DFT results

* LaAuO3 (#57): DFT-r2SCAN electron density of states mass 11 m_e, effective density of conduction states at 300 K 9.1e+20 per cm³, distance to the next conduction band 0.00 eV, hole mass 1.9 m_e, hole density of states mass 5.1 m_e, effective density of valence states at 300 K 2.9e+20 per cm³
* LiTlAgCl3 (P21/m): r²SCAN+rVV10 electron density of states mass 1.1 m_e, effective density of conduction states at 300 K 3e+19 per cm³, distance to the next conduction band 0.57 eV, hole mass 3.7 m_e, hole density of states mass 8.1 m_e, effective density of valence states at 300 K 5.8e+20 per cm³
* Ca2SiO3Cl2 (#87): DFT-r2SCAN electron density of states mass 0.49 m_e, effective density of conduction states at 300 K 8.6e+18 per cm³, distance to the next conduction band 0.55 eV, hole mass 6.5 m_e, hole density of states mass 5.5 m_e, effective density of valence states at 300 K 3.3e+20 per cm³
* Ac2Be2SiO7 (P-421m): DFT-r2SCAN electron density of states mass 0.44 m_e, effective density of conduction states at 300 K 7.4e+18 per cm³, distance to the next conduction band 0.97 eV, hole mass 2.4 m_e, hole density of states mass 2.4 m_e, effective density of valence states at 300 K 9.1e+19 per cm³
* FrMnMo2O8 (#12): r²SCAN+U electron density of states mass 11 m_e, effective density of conduction states at 300 K 9.6e+20 per cm³, distance to the next conduction band of its spin 1.42 eV, hole mass 17 m_e, hole density of states mass 8.5 m_e, effective density of valence states at 300 K 6.2e+20 per cm³
* RbAgPu2S4 (#63): r²SCAN+rVV10 electron density of states mass 3.7 m_e, effective density of conduction states at 300 K 1.8e+20 per cm³, distance to the next conduction band of its spin 0.00 eV, distance to the conduction bottom of the other spin 0.95 eV, hole mass 0.64 m_e, hole density of states mass 0.36 m_e
* K2LaPuO4 (P2/m): DFT-r2SCAN electron density of states mass 4.1 m_e, effective density of conduction states at 300 K 2.1e+20 per cm³, distance to the next conduction band of its spin 0.25 eV, hole mass 25 m_e, hole density of states mass 13 m_e, effective density of valence states at 300 K 1.2e+21 per cm³
* Li2Cu4S3 (#12): DFT-r2SCAN electron density of states mass 2.1 m_e, effective density of conduction states at 300 K 7.9e+19 per cm³, distance to the next conduction band 1.32 eV, hole mass 0.49 m_e, hole density of states mass 0.82 m_e, effective density of valence states at 300 K 1.9e+19 per cm³
* HgGaF6 (#2): DFT-r2SCAN electron density of states mass 4.3 m_e, effective density of conduction states at 300 K 2.3e+20 per cm³, distance to the next conduction band of its spin 4.61 eV, distance to the conduction bottom of the other spin 3.51 eV, hole mass 4.9 m_e, hole density of states mass 9.3 m_e
* C17H15BrOS (#4): r²SCAN+rVV10 electron density of states mass 11 m_e, effective density of conduction states at 300 K 8.6e+20 per cm³, distance to the next conduction band 0.00 eV, hole mass 8.6 m_e, hole density of states mass 7.4 m_e, effective density of valence states at 300 K 5e+20 per cm³
* RbCuIrCl6 (#5): r²SCAN+rVV10 electron density of states mass 10 m_e, effective density of conduction states at 300 K 8.2e+20 per cm³, distance to the next conduction band of its spin 2.03 eV, distance to the conduction bottom of the other spin 2.05 eV, hole mass 7.5 m_e, hole density of states mass 5.2 m_e
* EuC2O2N2 (#161): DFT-r2SCAN electron density of states mass 4.5 m_e, effective density of conduction states at 300 K 2.4e+20 per cm³, distance to the next conduction band of its spin 0.00 eV, distance to the conduction bottom of the other spin 0.13 eV, hole density of states mass 47 m_e, effective density of valence states at 300 K 8.1e+21 per cm³
* MnSb2S4 (#12): r²SCAN+rVV10 electron density of states mass 0.46 m_e, effective density of conduction states at 300 K 7.8e+18 per cm³, distance to the next conduction band of its spin 0.90 eV, hole mass 1.0 m_e, hole density of states mass 2.3 m_e, effective density of valence states at 300 K 9e+19 per cm³
* C2H6S2 (#14): r²SCAN+rVV10 electron density of states mass 2.3 m_e, effective density of conduction states at 300 K 8.5e+19 per cm³, distance to the next conduction band 0.08 eV, hole mass 4.6 m_e, hole density of states mass 12 m_e, effective density of valence states at 300 K 9.9e+20 per cm³
* C8H7BrN4 (Pca21): r²SCAN+rVV10 electron density of states mass 4.8 m_e, effective density of conduction states at 300 K 2.7e+20 per cm³, distance to the next conduction band 0.00 eV, hole mass 7.7 m_e, hole density of states mass 11 m_e, effective density of valence states at 300 K 9.3e+20 per cm³
* nickel orthotitanate (Ni2TiO4) (#227): r²SCAN+U electron density of states mass 2.4 m_e, effective density of conduction states at 300 K 9.5e+19 per cm³, distance to the next conduction band of its spin 0.00 eV, distance to the conduction bottom of the other spin 0.66 eV, hole mass 1.8 m_e, hole density of states mass 2.2 m_e
* antimony tritelluride (Sb2Te3) (#12): r²SCAN+rVV10 electron density of states mass 0.36 m_e, effective density of conduction states at 300 K 5.5e+18 per cm³, distance to the next conduction band 0.40 eV, hole mass 0.18 m_e, hole density of states mass 0.40 m_e, effective density of valence states at 300 K 6.3e+18 per cm³ [expt.: Sb2Te3 (trigonal, R-3m): hole mass = 0.34 m_e (density-of-states)]
* CsMo(SO4)2 (#147): r²SCAN+U electron density of states mass 9.4 m_e, effective density of conduction states at 300 K 7.2e+20 per cm³, distance to the next conduction band of its spin 0.01 eV, distance to the conduction bottom of the other spin 0.14 eV, hole mass 17 m_e, hole density of states mass 15 m_e
* Sr2OSe (#14): r²SCAN+rVV10 electron density of states mass 0.38 m_e, effective density of conduction states at 300 K 5.8e+18 per cm³, distance to the next conduction band 0.42 eV, hole mass 1.4 m_e, hole density of states mass 4.6 m_e, effective density of valence states at 300 K 2.5e+20 per cm³
* C11H14N2O7S (#4): r²SCAN+rVV10 electron density of states mass 13 m_e, effective density of conduction states at 300 K 1.2e+21 per cm³, distance to the next conduction band 0.00 eV, hole mass 34 m_e, hole density of states mass 21 m_e, effective density of valence states at 300 K 2.4e+21 per cm³
* Tl3MnBr5 (#140): r²SCAN+U+rVV10 electron density of states mass 1.8 m_e, effective density of conduction states at 300 K 6.2e+19 per cm³, distance to the next conduction band of its spin 0.40 eV, hole mass 1.1 m_e, hole density of states mass 4.0 m_e, effective density of valence states at 300 K 2e+20 per cm³
* KNaMg2Si4O10F2 (#12): DFT-r2SCAN electron density of states mass 0.50 m_e, effective density of conduction states at 300 K 9e+18 per cm³, distance to the next conduction band 1.31 eV, hole mass 11 m_e, hole density of states mass 10 m_e, effective density of valence states at 300 K 8.5e+20 per cm³
* AcCO (#12): DFT-r2SCAN electron density of states mass 6.1 m_e, effective density of conduction states at 300 K 3.8e+20 per cm³, distance to the next conduction band 0.62 eV, hole mass 1.8 m_e, hole density of states mass 5.2 m_e, effective density of valence states at 300 K 3e+20 per cm³
* Tl2CS3 (C2/c): r²SCAN+rVV10 electron density of states mass 1.9 m_e, effective density of conduction states at 300 K 6.8e+19 per cm³, distance to the next conduction band 0.35 eV, hole mass 1.4 m_e, hole density of states mass 4.0 m_e, effective density of valence states at 300 K 2e+20 per cm³